Calculated properties

Crystal & Space group & Theory & Formation energy from the elements [eV per atom] \\
\hline
C$_2$La$_2$N & #141 & r2SCAN meta-GGA & -0.7 \\